First-principles data

At the r²SCAN level, tetragonal (P42/nmc) Hf0.5Zr0.5O2 with Lu on 12.5% of the cation sites and Nb on 12.5% of the cation sites (stress-free, one quasi-random Hf12Zr12Lu4Nb4O64 cell) (remark: the same calculation in r2SCAN+rVV10 missed its lab check) shows a mean static permittivity (at fixed strain) of 40.8, a lowest principal static permittivity (at fixed strain) of 20.8, a middle principal static permittivity (at fixed strain) of 47.7 and a highest principal static permittivity (at fixed strain) of 53.9.
At the r²SCAN level, polar orthorhombic (Pca21) Hf0.5Zr0.5O2 with Ge on 3.12% of the cation sites and uncompensated vacancies on 3.12% of the O sites (stress-free, one quasi-random Zr16Hf15GeO62 cell) (remark: not checked against measurements) shows a mean static permittivity (at fixed strain) of 24.1, a mean optical permittivity of 5.11, a static permittivity along the long axis a (at fixed strain) of 20.4, a static permittivity along b (at fixed strain) of 26.4 and a static permittivity along the polar axis c (at fixed strain) of 25.6.
According to LDA, Ruddlesden-Popper Sr3Ti2O7 ((001) film at +2% biaxial strain, space group Cmc21, the ideal Ruddlesden-Popper cell's axes a ≤ b, single domain at 0 K and fixed strain) (remark: the same calculation in r2SCAN+rVV10 missed its lab check; functionals give different space groups; the cell is polar, so this may be a frozen ferroelectric's response) has a mean static permittivity of 103, a static permittivity normal to the film of 22.9, a static permittivity along a of 143, a static permittivity along b of 143 and a static permittivity along c of 22.9.
According to HSE06, yttrium-doped Hf$_{0.5}$Zr$_{0.5}$O$_{2}$ in the polar Pca2_1 phase, Y on 18.8% of cation sites with compensating V_O on 4.69% of O sites (0 GPa, Hf$_{13}$Zr$_{13}$Y$_{6}$O$_{61}$ quasirandom supercell, single configuration) (remark: the polar phase is strongly distorted; a more distorted form of the stress-free polar phase is lower) has a mean static permittivity (at fixed strain) of 25.1, a static permittivity along the long axis a (at fixed strain) of 20.9, a static permittivity along b (at fixed strain) of 23.9 and a static permittivity along the polar axis c (at fixed strain) of 30.5.